zirconium silicate (ZrSiO4) [I4_1/amd], cobalt atom occupying a silicon lattice site
functional: r²SCAN
remark: this charge state isn't settled
minimum Co–O interatomic distance in charge state -1: 1.80 Å
displacement of Co from the lattice site in charge state -1: 0.00 Å
minimum Co–O interatomic distance in charge state -2: 1.85 Å
displacement of Co from the lattice site in charge state -2: 0.00 Å

Al diffusion along the coincidence interface of Cu(111) with Ta-terminated trigonal Ta2N(0001), matched at 13:9 surface cells, rotated by 13.9°, Ta2N strained by -1.2% and -1.2%
functional: PBEsol
remark: the same calculation in r2SCAN missed its lab check; an idealized interface
Al_Cu–V_Cu pair migration barrier along [-101]: 1.32 eV
Al_Cu–V_Cu pair migration barrier along [1-21]: 1.32 eV

α-cristobalite SiO2(101) surface with 2.4 OSi(CH3)3 and 2.4 OH groups per nm², surface O atom (bonded to H and Si, and to Si of the adsorbate; 3.2 Å below the adsorbate-free surface's top heavy atom) beside intact adsorbed SiF2, adsorbate coverage of 0.61 per nm²
functional: r2SCAN on r2SCAN+rVV10 geometries
remark: one of several forms of this termination; at best metastable, as a reacted form is lower
O Bader charge (ground state): -1.50 e
Bader charge on O in the core-hole state, including the charge of the hole: -0.95 e

4-atom palladium cluster supported on the bare (10-10) surface of wurtzite ZnO, non-reacted adsorption configuration
functional: HSE06+D3(BJ)//r2SCAN+rVV10
remark: the same calculation in r2SCAN+rVV10 missed its lab check; the flat form isn't level
flat-lying to heaped or upright conversion energy: -0.21 eV

elementary step CH3C(O)CHCCH2* → CH3CCHCCH2* + O* on the Al/Cu-terminated η2-CuAl(001) surface, with cell axes ordered b < c < a
functional: r2SCAN+rVV10//rev-vdW-DF2
remark: the same calculation in rev-vdW-DF2 missed its lab check; the surface itself rearranges
forward barrier E_a,fwd, referenced to the adsorbed reactant: 1.03 eV
apparent activation energy relative to the gas-phase reactant: -2.43 eV

rhombohedral barium titanate, bismuth atom occupying a titanium lattice site
functional: r2SCAN with HSE06 band edges
remark: spin-orbit coupling matters here, and is left out; the host's gap is unsure; this method missed its lab check
(-1/+1) level relative to the valence band maximum: 2.07 eV
(-1/+1) level's depth below the conduction band minimum: 1.89 eV

beta-gallium oxide, zinc–sulfur defect pair (Zn_Ga–S_O), charge 0, spin 1/2, on the Ga site with 4 O at a mean 1.84 Å and the O site with 3 Ga at a mean 1.91 Å, about Cs symmetry, nucleus: O with 3 Ga at 1.84 to 1.94 Å, 3.08 Å from the atom with the most spin, mean of 2 alike
functional: HSE06
remark: this charge is never the stable one
isotropic hyperfine interaction with the oxygen-17 nucleus: -5.84 MHz
electron–nuclear dipolar coupling constant T for ¹⁷O (A∥ = A_iso + 2T): -3.32 MHz
¹⁷O quadrupolar coupling constant C_Q: 6.88 MHz
quadrupolar asymmetry parameter η_Q: 0.05
net unpaired spin inside the atomic Voronoi polyhedron: 0.020 electrons
atomic s spin population ρ_s (PAW sphere): 0.001 electrons

amorphous In-Ga-Zn-O (In:Ga:Zn = 3:1:1), O atom (bonded to 2 In and 1 Ga; 3.43 Å from the defect) at interstitial H (charge +1; as a hydroxyl; nearest metals Zn at 2.4 Å, In at 2.6 Å, In at 2.7 Å, In at 2.8 Å and In at 3.4 Å)
functional: r²SCAN
remark: not checked against measurements; a learned potential made the glass; without the cell's charged background, about 0.2 eV higher per unit of positive charge; with the core hole its sign may differ
initial-state O 1s core-level binding energy shift relative to the O average in the defect-free film: 0.52 eV
initial-state contribution to the O 1s binding energy shift, referenced to the same atom with no defect present: 0.07 eV

a (110) superlattice of perovskite BaTiO3 and BaSnO3, 3 and 1 cation planes in turn, stress-free, space group Pmm2, pseudocubic axes a ≤ b
functional: LDA
remark: not checked against measurements
a: 3.962 Å
unit cell parameter b: 3.962 Å
lattice constant c: 4.030 Å
V_f.u.: 63.27 Å³
mean bridging-anion bond angle between neighbouring octahedra: 175.8 °

iridium (Ir) [Fm-3m], randomly distributed Ag_Ir substitutional defects, c = 12.0/100 per lattice site, no phonons, direction-averaged
functional: LDA + Kubo-Greenwood on PBEsol geometries
ρ_0: 36.6 μΩ-cm
ρ_res/c (c = defect concentration): 3.0 μΩ cm per % of sites

clean Ru(0001) single-crystal surface, ordered monolayer of the thiol C6HF5S (R-SH → RS* + ½ H2, R = pentafluorophenyl), 2-molecule cell, 3.17 molecules/nm²
functional: BEEF-vdW on rev-vdW-DF2 geometries
remark: not checked against measurements; a ring has leant over, and binds through its carbons
monolayer formation energy per molecule from the uncoated substrate and the vapor (negative values favorable): -1.87 eV

TaB2 [P6/mmm], Y migration by the vacancy mechanism, on Ta's site, paired with a vacancy of Ta
functional: PBEsol on r2SCAN geometries
remark: the same calculation in r2SCAN missed its lab check
activation energy of diffusion at a fixed vacancy concentration: 6.55 eV

bilayer of α-In2Se3-type Ga2Te3 (fourfold side down) on α-In2Se3-type Ga2Te3 (fourfold side up) sliding from AcBbA BcCaB to AcBbA CaAbC stacking, anion positions in capital letters, lowest atomic plane first
functional: LDA
remark: not checked against measurements; a layer's own planes slip at some shifts, so it may keep its form only by symmetry
lattice parameter fixed to that of the isolated monolayer: 4.038 Å

2×2-reconstructed GaN(0001) surface with N adatoms and H coverage, reaction NH2(g) + H* → NH3(g) (abstraction by a radical) at a surface N adatom, in-plane supercell area 1.05 nm²
functional: r2SCAN+rVV10
remark: not checked against measurements; the surface has already gained unpaired spins
adsorption energy prior to reaction, negative for binding: -1.75 eV

surface reaction SiHCl3* → SiHCl2* + Cl* over IrSi(011), Si-terminated, axes b < a < c, with a preadsorbed Si density of 7.6 per nm², slab cell with a surface area of 1.57 nm²
functional: harmonic transition-state theory on optB88-vdW//rev-vdW-DF2
remark: the same calculation in rev-vdW-DF2 missed its lab check on clean surfaces' barriers; the saddle is mainly another motion than the bond's breaking
base-10 logarithm of the forward reaction rate constant in s⁻¹ at 200 °C: 7.9
base-10 logarithm of the forward reaction rate constant in s⁻¹ at 300 °C: 8.7
base-10 logarithm of the forward reaction rate constant in s⁻¹ at 400 °C: 9.2
log10 of the probability of reaction per surface impingement from the gas at 300 °C: -2.8

amorphous In-Ga-Zn-O (In:Ga:Zn = 5:1:6), Zn atom (bonded to 4 O; 3.74 Å from the defect) at an O vacancy (charge 0; the missing O was bonded to 4 Zn; nearest metals Zn at 1.5 Å, Zn at 1.6 Å, Zn at 1.7 Å, Zn at 2.9 Å and Zn at 3.2 Å)
functional: r²SCAN
remark: such values missed their lab check; a learned potential made the glass
⁶⁷Zn quadrupolar coupling constant C_Q: 23.2 MHz
η_Q: 0.13

WCl5 adsorbed on Si(111), with one Cl on each top Si atom, coverage 0.87 per nm², intact
functional: RPBE-D3//r2SCAN+rVV10
remark: not checked against measurements
adsorption energy (negative if bound): -0.35 eV

gallium zinc oxide (amorphous, 1 Ga per 2 Zn), O atom (bonded to 1 Ga and 2 Zn; 3.36 Å from the defect) at an O vacancy (charge +2; the missing O was bonded to 3 Zn; nearest metals Zn at 2.1 Å, Zn at 2.7 Å, Zn at 2.7 Å, Ga at 3.2 Å and Zn at 3.3 Å)
functional: r²SCAN
remark: such values missed their lab check; a learned potential made the glass; includes a lasting rearrangement of the glass
C_Q(¹⁷O): 6.18 MHz
η_Q: 0.76

am-In2O3, O atom (neighbours In at 2.09 Å (which has 4 O), In at 2.22 Å (6 O), In at 2.24 Å (6 O), In at 2.45 Å (6 O)), defect-free, melt-quenched sample 7, broadened by 1 eV, energy scale aligned to the experimental peak of ZnO
functional: r2SCAN with a full core hole
remark: not checked against measurements; a learned potential made the glass
O K-edge absorption cross section at the 1st of 2 peaks: 1.18 Mb
O K-edge absorption cross section at the 2nd of 2 peaks: 0.58 Mb

gaseous ScCl3(thf)⁺, doublet, cation of: trichloro(tetrahydrofuran)scandium
functional: ωB97X-D3(BJ)
largest angle subtended at Sc by Cl and O: 111 °

AlI3 adsorbed on Al/Sc-terminated Al3Sc(111) precovered with 3.0 (Cp) per nm², 2.03 nm² cell
functional: rev-vdW-DF2
remark: this method missed its lab check on clean surfaces; an adsorbed state may be short-lived; may include a further rebuilding of the surface; the clean surface's cell may differ in width; it binds differently on the clean surface
adsorption energy relative to that on the clean surface (positive = destabilized): 1.42 eV

amorphous In-Ga-Zn-O (In:Ga:Zn = 1:4:1), Ga atom (bonded to 4 O; 3.57 Å from the defect) at an O vacancy holding two H (charge +2; as one H on metal and a hydroxyl; the missing O was bonded to 2 Ga and 1 Zn; nearest metals Ga at 1.8 Å, Ga at 1.9 Å, Zn at 2.6 Å, Ga at 2.9 Å and Ga at 3.7 Å)
functional: LAK on r2SCAN geometries
remark: such values missed their lab check; a learned potential made the glass
C_Q (e²qQ/h) of ⁷¹Ga: 19.0 MHz

reaction MoCp(CO)2(NO)(g) + 11/16 CH3CH2OH(g) → Mo(s) + 7/8 CpH(g) + 1/8 CH2CHCCH(g) + 11/16 CH3CHO(g) + 3/2 CO2(g) + 5/8 HCN(g) + 3/16 N2(g)
functional: ωB97M(2) with measured sublimation enthalpies
remark: the same calculation in ωB97M-V missed its lab check
Δ_rH(298 K): -0.54 eV

niobium trialuminide (NbAl3) [I4/mmm], boron interstitial defect, energetically preferred site, B with 4 Al and 2 Nb neighbors, B2H6 as the B source, H2 released
functional: RPBE on rescaled r2SCAN geometries
remark: not checked against measurements
dissolution energy neglecting zero-point vibrations: 1.64 eV
ΔE_sol (with r2SCAN ZPE correction): 1.34 eV